DFT results

moly disilicide (space group I4/mmm, No. 139), vacancy-assisted W migration, on Mo's site, paired with a vacancy of Mo by PBEsol on r²SCAN geometries (remark: not checked against measurements; may not be converged with the cell's size; a structure wasn't relaxed in its final electronic state) -> solute-vacancy binding energy (positive if they attract) 0.03 eV
gaseous IrI4, name: iridium tetraiodide by ωB97M-V//ωB97X-D3(BJ) (remark: a ground state's spin is unsure) -> change in the anion's energy on relaxing from the neutral's geometry -0.48 eV